Computed values

Task: estimate the r²SCAN result for the (110) surface of Ta5W (P4/mmm) (6.9 Å film).
Answer: vacuum work function 4.85 eV

Q: What does r²SCAN give for a (110)-oriented surface of TiNb₂C₂ (C2/c) (slab thickness = 13.3 Å)?
A: The vacuum work function is 3.56 eV.

Task: estimate the LDA result for a (100)-oriented surface of InGaSSe (P2/m) (slab thickness = 18.9 Å).
Answer: vacuum work function 4.73 eV

Task: estimate the r²SCAN result for a (100) surface slab of Pd₄Au₄Bi (around 9 Å in thickness, indices relative to the ordered structure's axes, outermost Au exchanged for Cd).
Answer: vacuum work function 4.44 eV

Q: What does r²SCAN give for a (100)-oriented surface of orthorhombic SrNbO₃ (slab thickness = 5.7 Å)?
A: The vacuum work function is 2.42 eV.

Q: What does optB86b-vdW give for a two-dimensional crystal of lithium hexachloroiridate(IV) (R3̄) (2-layer)?
A: The vacuum work function is 7.02 eV.

Task: estimate the r²SCAN result for a (110)-oriented surface of Y₅IrZn₄ (P4/mmm) (slab thickness = 9.9 Å).
Answer: vacuum work function 3.47 eV

Task: estimate the r²SCAN result for the (010) surface of Co2PtNi3 (Amm2) (5.1 Å film).
Answer: vacuum work function 4.63 eV

Task: estimate the HSE06 result for a (001)-oriented surface of Sn₄S₅ (I4/m) (slab thickness = 8.3 Å).
Answer: vacuum work function 4.67 eV

Task: estimate the PBEsol result for a (100)-oriented surface of FePt₄ (I4/m) (slab thickness = 12.2 Å).
Answer: vacuum work function 5.27 eV

Task: estimate the r2SCAN+SOC result for a (110)-oriented surface of TaWSi₄ (P4/mmm) (slab thickness = 6.8 Å).
Answer: vacuum work function 4.24 eV

Task: estimate the HSE03 result for a (100)-oriented surface of CoNi₂Au₃Sn₆ (C2/m) (slab thickness = 19.0 Å).
Answer: vacuum work function 4.59 eV